Zr3PdPt2ZnAl2 (space group Amm2)
functional: r2SCAN meta-GGA
closest Pd–Al contact distance: 2.54 Å
closest Pd–Zn contact distance: 2.63 Å
closest Pt–Al contact distance: 2.69 Å
closest Zr–Pt contact distance: 2.80 Å

FeSc8Sn2 (space group Immm)
functional: r2SCAN meta-GGA
closest Sc–Fe contact distance: 2.48 Å
closest Sc–Sn contact distance: 3.12 Å

AcFO4S (space group C2/m)
functional: r2SCAN meta-GGA
closest S–O contact distance: 1.46 Å
closest Ac–F contact distance: 2.39 Å

Cs3U2O6(AsO4) (space group C2/c)
functional: r2SCAN meta-GGA
closest As–O contact distance: 1.68 Å
closest U–O contact distance: 1.85 Å
closest Cs–O contact distance: 3.02 Å

Al5AuSc6 (space group Cmmm)
functional: r2SCAN meta-GGA
closest Sc–Al contact distance: 2.91 Å
closest Sc–Au contact distance: 2.92 Å

Na3NiO6Tl2 (space group C2/m)
functional: r²SCAN+U
closest Ni–O contact distance: 1.90 Å
closest Tl–O contact distance: 2.25 Å
closest Na–O contact distance: 2.34 Å

F5O7V6 (space group Pm)
functional: r²SCAN+U
closest V–O contact distance: 1.84 Å
closest V–F contact distance: 2.01 Å

Rb4AcPa3O12 (space group Im-3m)
functional: r2SCAN meta-GGA
closest Pa–O contact distance: 2.05 Å
closest Ac–O contact distance: 2.42 Å
closest Rb–O contact distance: 3.16 Å

Na2Sc2Se6Ti (space group C2/m)
functional: r2SCAN meta-GGA
closest Ti–Se contact distance: 2.59 Å
closest Sc–Se contact distance: 2.70 Å
closest Na–Se contact distance: 2.96 Å

F7HgPu2 (space group P-1)
functional: r²SCAN+U
closest Pu–F contact distance: 2.26 Å
closest Hg–F contact distance: 3.11 Å

Cl9Cr2Cs3Na (space group P-3m1)
functional: r²SCAN+U+rVV10
closest Cr–Cl contact distance: 2.38 Å
closest Na–Cl contact distance: 2.72 Å
closest Cs–Cl contact distance: 3.53 Å

Sc3Ti2TaN6 (space group C2/m)
functional: r2SCAN meta-GGA
closest Ti–N contact distance: 2.15 Å
closest Ta–N contact distance: 2.16 Å
closest Sc–N contact distance: 2.21 Å